r2SCAN meta-GGA run on 4H-silicon carbide, Si_C-P_C complex, 4H polytype, charge +1, on the C site with 4 Si at 1.88 to 1.90 Å and the C site with 4 Si at 1.89 Å (remark: such values missed their lab check; the frozen core may make Si's shifts 10 to 20% too large) finished: initial-state ΔEB(Si 2p) w.r.t. perfect crystal (one atom at r = 3.5 Å from defect center, higher-valued of 2 site types at this r) = 0.38 eV, initial-state ΔBE(Si 2p) vs. defect-free crystal (single atom at r = 4.5 Å from defect center) = 0.43 eV